| compound | space group | case | functional | result |
|---|---|---|---|---|
| divanadium phosphide | Pnma, No. 62 | - | HSE06 hybrid DFT | density of states within about 0.4 eV of the Fermi level 0.526 states/eV per atom |
| AgZn2S4 | Fd-3m, No. 227 | - | SCAN | density of states within about 0.4 eV of the Fermi level 0.840 states/eV per atom |
| Nb2SSeTe2 | P3m1 | - | TASK | density of states within about 0.4 eV of the Fermi level 0.704 states/eV per atom |
| In2SnSe4 | R-3m, No. 166 | ordered, space group R-3m, 20% unlike pairs | rev-vdW-DF2 | density of states within about 0.4 eV of the Fermi level 0.272 states/eV per atom; energy relative to the R-3m order with 40% unlike pairs 2.001 meV/atom |